Calculated properties

Cs2SnI6 double perovskite
functional: DFT (PBEsol)
bulk modulus: 11 GPa

CdHgTe2 (P3m1)
functional: r2SCAN+D3(BJ)
bulk modulus: 42 GPa

GaAl2As2Bi (P3m1)
functional: DFT (PBEsol)
bulk modulus: 58 GPa

CsSnF3 (Pm-3m)
functional: DFT (r2SCAN)
bulk modulus: 48 GPa

Cs6OI4 (R-3c)
functional: DFT (PBE)
bulk modulus: 8 GPa

MgZnSc4O8 (F-43m)
functional: MACE-MPA-0 (machine-learned potential)
bulk modulus: 149 GPa

Mg3PH3 (Pm-3m)
functional: PET-OMat-S (machine-learned potential)
bulk modulus: 53 GPa

CsI (Pm-3m), on the lattice of TlI
functional: DFT (LDA)
bulk modulus: 51 GPa
expt.: unstrained CsI (CsCl type, Pm-3m): bulk modulus 12.5 GPa (300 K, adiabatic, from measured single-crystal constants, ultrasonic pulse)

Th2AsO2I (P4mm)
functional: MACE-MPA-0 (machine-learned potential)
bulk modulus: 100 GPa

rock-salt GaAs (Fm-3m)
functional: GFN1-xTB (tight binding)
bulk modulus: 68 GPa
expt.: GaAs (phase not stated): bulk modulus 75.5 GPa (298 K, cubic, from single-crystal elastic constants)

Bi2SbTe3 (P-3m1)
functional: PET-OMat-S (machine-learned potential)
bulk modulus: 46 GPa

TaWPt2Te8 (P2/m)
functional: PET-MAD-S 1.6 (machine-learned potential)
bulk modulus: 39 GPa

PdSi2 (I4/mcm)
functional: DFT (PBEsol)
bulk modulus: 152 GPa

TiCuAl (P3m1)
functional: DFT (PBEsol)
bulk modulus: 119 GPa

MgCd2Zn3O6 (P3m1)
functional: PET-OMat-S (machine-learned potential)
bulk modulus: 108 GPa

cinnabar-type CdTe (P3221)
functional: MACE-MPA-0+D3(BJ) (machine-learned potential)
bulk modulus: 48 GPa
expt.: CdTe (phase not stated): bulk modulus 42.4 GPa (298 K, adiabatic, from measured elastic constants)

Zn2SeTe (P3m1)
functional: SevenNet-0 (machine-learned potential)
bulk modulus: 46 GPa

rutile GeO2
functional: DFT (PBE)
bulk modulus: 202 GPa
expt.: bulk modulus 257.6 GPa (rutile, ultrasonics)

SiSn (F-43m)
functional: DFT (r2SCAN)
bulk modulus: 64 GPa

MoSi2-type Ti2Zn (I4/mmm)
functional: PET-MAD-S 1.6 (machine-learned potential)
remark: doubtful: it relaxed to a cell whose proportions differ from the given one's by over 8%
bulk modulus: 108 GPa

LiAgS (F-43m)
functional: DFT (LDA)
bulk modulus: 69 GPa

TiSiO4 (F-43m)
functional: rigid-ion Morse (force field)
bulk modulus: 109 GPa

CoPtNi2Si4 (P21/m)
functional: SevenNet-0 (machine-learned potential)
bulk modulus: 171 GPa

Ga2AlAs3 (I-4m2)
functional: GFN1-xTB (tight binding)
bulk modulus: 59 GPa

Hf3CrN4 (Pm-3m)
functional: SevenNet-l3i5 (machine-learned potential)
bulk modulus: 239 GPa

LuTaO4 (P21)
functional: DFT (PBEsol)
bulk modulus: 180 GPa

Ta3VS10 (Pm)
functional: PET-MAD-S 1.6 (machine-learned potential)
remark: doubtful: it relaxed to a cell whose proportions differ from the given one's by over 8%
bulk modulus: 18 GPa

TaCo6Ge6 (P6/mmm)
functional: MACE-MPA-0 (machine-learned potential)
bulk modulus: 196 GPa

Heusler LiAg2In (Fm-3m)
functional: DFT (PBE)
bulk modulus: 61 GPa

NaCl-type HgS
functional: DFT (r2SCAN)
bulk modulus: 77 GPa
expt.: HgS (phase not stated): bulk modulus 68.6 GPa

B2 CoAl (Pm-3m)
functional: DFT (LDA)
bulk modulus: 208 GPa
expt.: bulk modulus 162 GPa (CsCl type)

BC8 Ge
functional: PET-OMAD-S (machine-learned potential)
bulk modulus: 60 GPa
expt.: Ge (Fd-3m): bulk modulus 77 GPa (experimental reference value)